{"compound": "ZnSe", "system": "Al replacing Zn adjacent to Li replacing Zn, charge 0, atom: Se with 1 Al at 2.37 Å, 2 Zn at 2.46 Å and 1 Li at 2.51 Å, 2.4 Å from the defect", "method": "r²SCAN ΔSCF", "remark": "such values missed their lab check, which had only other elements", "Se 3d core-level shift (CLS) referenced to the ideal bulk crystal [eV]": 0.06, "initial-state term of ΔEB(Se 3d) (defective minus perfect crystal) [eV]": -0.10, "final-state contribution to the Se 3d core-level shift relative to the perfect crystal [eV]": 0.16}